DFT results

1. La_Hf defect near the interface between amorphous HfO2 and the amorphous InGaZn4O7 beneath it, 0.8 Å into the amorphous HfO2 from interface 1, at a site bonded to 5 O: DFT-r2SCAN (remark: one site in one model; involves a charge at which the stack's own anions bond to each other; the same calculation in HSE06 missed its lab check) thermodynamic charge-state transition energy (+1/-1) measured from the valence band top of amorphous InGaZn4O7 0.81 eV
2. C replacing O, plus added H, near the interface of an amorphous Al2O3 layer on amorphous InGaZn4O7, 6.6 Å into the amorphous InGaZn4O7 from interface 1: TASK (remark: one site in one model; the glass itself may hold the carrier; the passivant doesn't stay bonded at the defect; includes a wider rearrangement of the stack; the same calculation in HSE06 missed its lab check) thermodynamic charge-state transition energy (+3/-1) measured from the valence band top of amorphous InGaZn4O7 1.36 eV